CH2CNC adsorbate on RuAl(100), Al-terminated by rev-vdW-DF2 -> q_ads (Bader) -1.10 e, Δφ on adsorption at 1.07 nm² per adsorbate 0.20 eV, highest adsorbate normal-mode frequency (harmonic approximation) 3115 cm-1
cyclo[C(CH2CH3)CH2CH2CH2CH2]* → cyclo[C(CH2CH3)CH2CH2CH2CH]* + H* on Al/Ni-terminated NiAl(110) by r²SCAN+rVV10//rev-vdW-DF2 (remark: not checked against measurements) -> reaction energy for separately adsorbed reactants and products -0.53 eV
ionizing electron collision that splits a free BeBr molecule to give Br + Be⁺ + 2e by r²SCAN-D4//ωB97X-D3(BJ) (remark: not checked against measurements) -> 0 K thermochemical limit for the reaction 12.41 eV
amorphous In-Ga-Zn oxide (In:Ga:Zn = 5:1:3), Ga atom (neighbours O at 1.84, 1.90, 1.90, 2.03 and 2.06 Å; nearest metal In at 3.00 Å), defect-free, quenched sample 3 by HSE06 ΔSCF on r²SCAN geometries (remark: not checked against measurements; a learned potential made the glass) -> Ga 2p chemical shift in binding energy, referenced to the average of all Ga sites in the defect-free film 0.22 eV
MoSi2 [I4/mmm], free-standing 1.13 nm thick (110) film, 5 atomic layers, 300 K, current along [1-10] by r2SCAN (remark: not checked against measurements) -> ballistic conductance per unit width G/W 5.59 G₀/nm, ballistic conductance per unit area 0.382 ×10¹⁵ S/m², ballistic G/A as a fraction of the bulk value 3.40, conductivity relative to bulk at the same constant relaxation time 2.51
amorphous indium zinc oxide with an atomic In:Zn ratio of 1:1, O vacancy (charge +1; the missing O was bonded to 4 In; nearest metals In at 2.1 Å, In at 2.3 Å, In at 2.4 Å, In at 2.4 Å and Zn at 3.3 Å) by LAK on r²SCAN geometries (remark: not checked against measurements; a learned potential made the glass; it may ionize in a larger cell; this form is never the stable one in HSE06) -> square root of the second central moment of the full EPR spectrum due to In, Ga and H hyperfine interactions 192.9 mT, root-mean-square width of the entire electron spin resonance spectrum arising from indium, gallium and hydrogen hyperfine interactions (neglecting the nucleus that broadens it most) 61.5 mT, spin participation ratio (as a fraction of a cell of about 160 atoms) 0.107
bare NiSi(010), in the setting Pnma, whose b is the shortest axis, C atom (in C5H5Mg; bonded to H, 2 C and Mg; one of 5 alike) of reacted MgCp2 (split into C5H5Mg (on Ni) and C5H5 (on Ni and Si)), coverage 0.89 per nm² by r²SCAN ΔSCF on r²SCAN+rVV10 geometries (remark: not checked against measurements; the thin slab distorts; the surface is metastable, as it has a lower form; other products may be lower) -> initial-state part of the C 1s shift (relative to C bonded to H, 2 C and Mg in gaseous MgCp2, after adding the adsorbate-free surface's work function) 0.69 eV
C [Fd-3m], perfect 0° (screw) dislocation, Burgers vector 1/2⟨110⟩, line along ⟨110⟩, core structure: glide set, reconstructed with a double period, dipole array with cores 12 Å apart by r2SCAN (remark: not checked against measurements) -> dislocation core energy with the core cutoff radius set to b 1.598 eV/Å, dislocation energy per unit length, including core and elastic contributions 3.337 eV/Å, prelogarithmic energy factor 1.703 eV/Å, excess volume per unit length of dislocation line 1.8 Å³/Å
substitutional tantalum impurity on a host site 0.7 Å below the stepped (321) face of molybdenum by BEEF-vdW on rescaled rev-vdW-DF2 geometries (remark: the same calculation in rev-vdW-DF2 missed its lab check on pure metals) -> Ta_Mo defect formation energy with chemical potentials from solid Ta and solid Mo -0.43 eV, solute segregation energy (zero at the corresponding site 4.0 Å deep, negative where this site is more stable) 0.07 eV
interstitial La impurity in hydrogenated silicon nitride dielectric (amorphous SiN:H, [H] = 20 at.%), lowest-energy site per supercell, averaged over supercells by HSE06 on r²SCAN geometries (remark: not checked against measurements; the glass is a bond-switching model; the guest binds to a flaw of the glass in some cells) -> (3+/+) thermodynamic transition level above the valence band edge 1.46 eV
Ge-doped InP (F-43m, 7.3×10²⁰ cm⁻³, 3.7% of In sites substituted), regular array of uncharged dopant atoms, r2SCAN+rVV10-optimized cell of the undoped host, spin-orbit effects omitted by HSE06 on r²SCAN geometries (remark: not checked against measurements) -> doping-induced energy shift of the bottom level of the split CB edge manifold -0.454 eV, spectral weight (split conduction band edge, lowest level) 53 %, shift of the second-lowest split CBM level upon doping 0.277 eV, spectral weight of the second-lowest level formed by splitting of the conduction band edge Ec 45 %
Pd [Fm-3m], coherent twin boundary on (111), under 2% compressive biaxial strain in the plane by r2SCAN (remark: rough) -> expansion normal to the fault plane 0.02 Å
freestanding Hf0.5Zr0.5O2 membrane with (-111) faces and 6 cation layers, derived from the monoclinic P21/c polymorph, Hf and Zr in alternate planes, bare, doped with 1 Sr for Hf and 1 O vacancy per 44 Å² cell, dopants in the outermost cation layer by PBEsol on r²SCAN+rVV10 geometries (remark: not checked against measurements) -> solution energy with chemical potentials set by B1 SrO and m-HfO2 -0.899 eV per Sr, change in vacuum-level discontinuity on dopant incorporation (surface near the dopants minus remote surface) -1.25 eV
SiOₓ (amorphous, x = 1.5, cell formula Si44O66), reaction Si-Si + H2O → Si-OH + H-Si of one molecule with one Si-Si bond, at one 2.42 Å bond picked for a low transition state and for a low product, with the attacked Si bonded to 2 O and 2 Si, and the leaving Si to 2 O and 2 Si at angles of 102°, 111° and 117° to the bond by transition-state theory on r²SCAN+rVV10 (remark: not checked against measurements; the glass is a bond-switching model; no tunnelling or back reaction) -> log₁₀(k0/s⁻¹) at 25 °C, with the zero-point term absorbed into the prefactor k0 14.9, intrinsic rate constant at 400 °C with the molecule in place at the bond (log10 of the value in s⁻¹) 3.4, reaction rate per bond at 400 °C in equilibrium with a gas reservoir at 1 bar (log10 of the value in s⁻¹) -1.9, log₁₀(k0/s⁻¹) at 400 °C, with the zero-point term absorbed into the prefactor k0 13.5, intrinsic rate constant at 900 °C with the molecule in place at the bond (log10 of the value in s⁻¹) 7.3, reaction rate per bond at 900 °C in equilibrium with a gas reservoir at 1 bar (log10 of the value in s⁻¹) 1.3
bare Ru(0001), reaction AlMe3 → AlCH3* + CH3* + CH3* (in which further bonds part too; AlMe3 = trimethylaluminium), 1.01 nm² cell by RPBE//r²SCAN+rVV10 (remark: not checked against measurements; other bonds change too) -> reaction energy to the adsorbed products relative to the separated reactants (annealed surface) -1.40 eV
bare (001) surface of C54-TiSi2, F atom (bonded to W, and to Ti of the surface; F-W 2.15 Å, F-surface Ti 1.94 Å) of intact adsorbed WF6, adsorbed at a surface density of 0.64 × 10¹⁴ per cm² by r²SCAN+rVV10 (remark: the thin slab distorts; the surface is metastable, as it has a lower form; at best metastable, as a reacted form is lower) -> height above the topmost non-hydrogen atom of the adsorbate-free surface 2.0 Å
the gas-phase dissociation WF5(NHtBu) → WF4(NHtBu) + F by ωB97M-V//ωB97X-D3(BJ) (remark: not checked against measurements) -> bond cleavage energy at 0 K 4.26 eV
otherwise clean GaAs(001)-β2(2×4), reaction AsH3(g) + CH3* → AsH2* + CH4(g) (exchange with a surface group; the molecule's H atom bonds to the surface group's C atom, and the rest of the molecule stays on the surface) at a surface Ga atom at the trench's edge, a neighbouring As bears H, 2.55 nm² cell by transition-state theory on HSE06-D3(BJ)//r²SCAN+rVV10 (remark: not checked against measurements) -> log10 r (r in s⁻¹ per free site), from the gas phase at 1 Torr and 400 °C -2.5, log10 r (r in s⁻¹ per free site), from the gas phase at 1 Torr and 550 °C -1.6, log10 r (r in s⁻¹ per free site), from the gas phase at 1 Torr and 700 °C -0.9, common logarithm of the rate constant in s⁻¹ for the adsorbed reactant to cross the barrier at 400 °C 1.8, common logarithm of the rate constant in s⁻¹ for the adsorbed reactant to cross the barrier at 550 °C 3.6, common logarithm of the rate constant in s⁻¹ for the adsorbed reactant to cross the barrier at 700 °C 4.9
shorted MIM capacitor with a wurtzite AlN(0001) dielectric and Al(001) electrodes, thickness = 8 cation planes, misfit strain applied to the fcc Al electrodes, abrupt interfaces and a single domain assumed by r²SCAN+rVV10 (remark: the same calculation in HSE06 missed its lab check; an electrode reconstructed) -> electron barrier height for polarization directed away from the interface 2.27 eV, electron barrier height for polarization directed toward the interface 2.31 eV, hole Schottky barrier height with polarization pointing away from the interface 2.66 eV, hole barrier Φh at the interface with positive bound polarization charge 2.62 eV
Si2N2O/Si(001), O atom (bonded to 2 Si at 1.61 to 1.66 Å with an angle of 132°; 0.1 Å into the Si from the interface) in a stack by HSE06 (remark: one small model of the interface) -> ground-state intrinsic atomic orbital charge q_IAO of O -0.91 e
4H-SiC, fluorine-on-carbon substitution, 4H, C(h) site, q = -1, F off-center, no phonon–carrier scattering, orientational average by r²SCAN + T-matrix and Boltzmann transport (remark: this method missed its lab check on dopants that give free carriers; the defect's scattering is probably a little low) -> lattice heat conductivity for 1 × 10¹⁷ defects per cubic centimetre at 300 K 427 W/mK, lattice component of the thermal conductivity at 300 K with 1 × 10¹⁸ defects per cm³ 410 W/mK, phonon contribution to the thermal conductivity at 300 K with 1 × 10¹⁹ defects per cm³ 319 W/mK, kph (300 K, defect conc. 1e20 cm⁻³) 165 W/mK
clean (110)-oriented AlAs surface, reaction Sb (adatom) + As (top layer) → Sb (top layer) + As (adatom) (an adatom's exchange into the top layer), 1.36 nm² surface cell by HSE06-D3(BJ)//r²SCAN+rVV10 (remark: not checked against measurements) -> energy of reaction 0.57 eV
hydroxylated anatase TiO2(001) surface (4.7 terminal OH/nm²), surface O atom (bonded to 2 Ti, and to Ti of the adsorbate; 1.2 Å below the adsorbate-free surface's top heavy atom) beside the adsorbed product of the step O-H* + O-Ti(NMe2)3* → (O)2Ti(NMe2)2* + HNMe2 (earlier: Ti(NMe2)4 binds at O-H and loses NMe2 as HNMe2), adsorbed at a surface density of 0.78 × 10¹⁴ per cm² by r²SCAN+rVV10 (remark: the real surface's full reconstruction is left out; the product may have lower forms) -> shortest O–Ti bond length 1.91 Å, length of the longest oxygen–titanium bond 2.38 Å, r(O_surf–Ti_ads) 1.95 Å
gas-phase dissociative ionization e⁻ + Ru(acac)(CO) → Ru(acac) + CO⁺ + 2 e⁻, acac: acetylacetonato by ωB97M-V//ωB97X-D3(BJ) (remark: not checked against measurements; a ground state's spin is unsure) -> 0 K thermochemical limit for the reaction 16.46 eV